Calculated properties

With ωB97M-V without VV10//ωB97X-D3(BJ), we obtain for gaseous SbH2Ph (name: dihydrido(phenyl)antimony) (remark: not checked against measurements) an average static electronic dipole polarizability of 17.0 Å3.
With ωB97M-V without VV10//ωB97X-D3(BJ), we obtain for gaseous ZnCp (name: (cyclopentadienyl)zinc) (remark: not checked against measurements) an average static electronic dipole polarizability of 12.6 Å3.
Calculations on gaseous Ti(OiPr)4 (name: tetraisopropoxotitanium (TTIP)) with ωB97M-V without VV10//ωB97X-D3(BJ) (remark: not checked against measurements) yield an average static electronic dipole polarizability of 30.3 Å3.
Calculations on gaseous Ta(NEtMe) (name: (ethylmethylamido)tantalum) with ωB97M-V without VV10//ωB97X-D3(BJ) (remark: not checked against measurements) yield an average static electronic dipole polarizability of 19.2 Å3.
Calculations on gaseous HfCp(NMe2)2 (name: (cyclopentadienyl)bis(dimethylamido)hafnium) with ωB97M-V without VV10//ωB97X-D3(BJ) (remark: not checked against measurements) yield an average static electronic dipole polarizability of 25.2 Å3.
With ωB97M-V without VV10//ωB97X-D3(BJ), we obtain for gaseous CoCl3 (name: cobalt trichloride) (remark: not checked against measurements) an average static electronic dipole polarizability of 12.1 Å3.
With ωB97M-V without VV10//ωB97X-D3(BJ), we obtain for gaseous AuBr2 (name: gold dibromide) (remark: not checked against measurements) an average static electronic dipole polarizability of 21.7 Å3.
With ωB97M-V without VV10//ωB97X-D3(BJ), we obtain for gaseous Mo(EtCp)(CO)2(NO) (name: dicarbonyl(ethylcyclopentadienyl)(nitrosyl)molybdenum) (remark: not checked against measurements) an average static electronic dipole polarizability of 24.0 Å3.
Calculations on gaseous ReOF (name: fluorooxorhenium) with ωB97M-V without VV10//ωB97X-D3(BJ) (remark: not checked against measurements) yield an average static electronic dipole polarizability of 6.99 Å3.
With ωB97M-V without VV10//ωB97X-D3(BJ), we obtain for gaseous Rh(SiH3) (name: (silyl)rhodium) (remark: not checked against measurements) an average static electronic dipole polarizability of 10.7 Å3.
With ωB97M-V without VV10//ωB97X-D3(BJ), we obtain for gaseous TaCl(OH) (name: chloro(hydroxo)tantalum) (remark: not checked against measurements; a ground state's spin is unsure) an average static electronic dipole polarizability of 10.2 Å3.
Calculations on gaseous MoS3 (name: molybdenum trisulfide) with ωB97M-V without VV10//ωB97X-D3(BJ) (remark: not checked against measurements) yield an average static electronic dipole polarizability of 16.1 Å3.
With ωB97M-V without VV10//ωB97X-D3(BJ), we obtain for gaseous MoCl4(OH) (name: tetrachloro(hydroxo)molybdenum) (remark: not checked against measurements) an average static electronic dipole polarizability of 17.4 Å3.
With ωB97M-V without VV10//ωB97X-D3(BJ), we obtain for gaseous MoBr(CO)2 (name: bromodicarbonylmolybdenum) (remark: not checked against measurements; a ground state's spin is unsure) an average static electronic dipole polarizability of 14.8 Å3.
Calculations on gaseous In(C5Me5)Me (name: methyl(pentamethylcyclopentadienyl)indium) with ωB97M-V without VV10//ωB97X-D3(BJ) (remark: not checked against measurements) yield an average static electronic dipole polarizability of 27.1 Å3.
Calculations on gaseous TiCp(NH2)3 (name: triamido(cyclopentadienyl)titanium) with ωB97M-V without VV10//ωB97X-D3(BJ) (remark: not checked against measurements) yield an average static electronic dipole polarizability of 17.6 Å3.
With ωB97M-V without VV10//ωB97X-D3(BJ), we obtain for gaseous Mg(SiH3)Cl (name: chloro(silyl)magnesium) (remark: not checked against measurements) an average static electronic dipole polarizability of 11.4 Å3.
Calculations on gaseous SnMe3(SiMe3) (name: trimethyl(trimethylsilyl)tin) with ωB97M-V without VV10//ωB97X-D3(BJ) (remark: not checked against measurements) yield an average static electronic dipole polarizability of 21.9 Å3.
Calculations on gaseous BH3(thf) (name: trihydrido(tetrahydrofuran)boron) with ωB97M-V without VV10//ωB97X-D3(BJ) (remark: not checked against measurements) yield an average static electronic dipole polarizability of 10.4 Å3.
Calculations on gaseous IrOBr (name: bromooxoiridium) with ωB97M-V without VV10//ωB97X-D3(BJ) (remark: not checked against measurements) yield an average static electronic dipole polarizability of 9.47 Å3.
Calculations on gaseous SnMe2(NMe2) (name: (dimethylamido)dimethyltin) with ωB97M-V without VV10//ωB97X-D3(BJ) (remark: not checked against measurements) yield an average static electronic dipole polarizability of 17.0 Å3.
Calculations on gaseous RhI3 (name: rhodium triiodide) with ωB97M-V without VV10//ωB97X-D3(BJ) (remark: not checked against measurements; a ground state's spin is unsure) yield an average static electronic dipole polarizability of 21.6 Å3.
With ωB97M-V without VV10//ωB97X-D3(BJ), we obtain for gaseous PbBr3 (name: lead tribromide) (remark: not checked against measurements) an average static electronic dipole polarizability of 18.8 Å3.
With ωB97M-V without VV10//ωB97X-D3(BJ), we obtain for gaseous RuH2(PF3)3 (name: dihydridotris(trifluorophosphine)ruthenium) (remark: not checked against measurements) an average static electronic dipole polarizability of 16.3 Å3.
With ωB97M-V without VV10//ωB97X-D3(BJ), we obtain for gaseous Sn(vinyl) (name: vinyltin) (remark: not checked against measurements) an average static electronic dipole polarizability of 11.7 Å3.
Calculations on gaseous HfCl2(NEtMe) (name: dichloro(ethylmethylamido)hafnium) with ωB97M-V without VV10//ωB97X-D3(BJ) (remark: not checked against measurements) yield an average static electronic dipole polarizability of 18.0 Å3.
With ωB97M-V without VV10//ωB97X-D3(BJ), we obtain for gaseous Ru(CO)4(SMe2) (name: tetracarbonyl(dimethyl sulfide)ruthenium) (remark: not checked against measurements) an average static electronic dipole polarizability of 21.5 Å3.
Calculations on gaseous GeH(OMe)3 (name: trimethoxygermane) with ωB97M-V without VV10//ωB97X-D3(BJ) (remark: not checked against measurements) yield an average static electronic dipole polarizability of 11.7 Å3.
Calculations on gaseous RuCpCl (name: chloro(cyclopentadienyl)ruthenium) with ωB97M-V without VV10//ωB97X-D3(BJ) (remark: not checked against measurements) yield an average static electronic dipole polarizability of 14.5 Å3.
With ωB97M-V without VV10//ωB97X-D3(BJ), we obtain for gaseous Hf(iPr)Cl3 (name: trichloro(isopropyl)hafnium) (remark: not checked against measurements) an average static electronic dipole polarizability of 17.7 Å3.
With ωB97M-V without VV10//ωB97X-D3(BJ), we obtain for gaseous TaCl4(NHtBu) (name: (tert-butylamido)tetrachlorotantalum) (remark: not checked against measurements) an average static electronic dipole polarizability of 23.7 Å3.
With ωB97M-V without VV10//ωB97X-D3(BJ), we obtain for gaseous Sb(OEt)3 (name: triethoxoantimony) (remark: not checked against measurements) an average static electronic dipole polarizability of 18.9 Å3.